RhPtNiGa in F-43m, +2.25% (110) biaxial strain | DFT (PBEsol) | net spin moment: 0.23 μB/atom
LaYAsSb in R3m | HISS | calculated E_gap: 0.00 eV